Calculated properties

GGA-PBEsol gives AlW<sub>2</sub>V<sub>3</sub> (space group P4/mmm) a volume of 14.2 Å³/atom.
PET-OMAD-S (machine-learned potential) predicts that In<sub>2</sub>Cu (space group Fm-3m) has a volume of 20.3 Å³/atom.
GGA-PBEsol predicts that Ru<sub>3</sub>Ir (space group Pm-3m) has a volume of 13.5 Å³/atom.
PET-OMat-S (machine-learned potential) gives CdMgSe<sub>2</sub> (space group P4/mmm) a volume of 22.5 Å³/atom.